Calculated properties

BeAu2GeO4 [I-4] was studied in DFT-PBEsol, where its lowest optical phonon at the zone centre (negative if imaginary) equals -90.19 cm⁻¹.